DFT results

Compound & Space group & Method & Atomic volume [A^3/atom] \\
\hline
Pd2Ni2GeSi & P4mm & DFT-PBEsol & 13 \\